DFT results

Compound & Space group & Case & Method & Result \\
\hline
Ca$_2$Bi$_3$ & C2/m, no. 12 & - & SCAN+rVV10 & near-Fermi-level density of states (DOS, window half-width ≈ 0.2 eV) 0.461 states/eV per atom \\
In2Ga2S3Se & R3m & neutral S vacancy (site 2 of 3), 32-atom cell, from the pure elements & rVV10 & E$_{form}$ 2.22 eV \\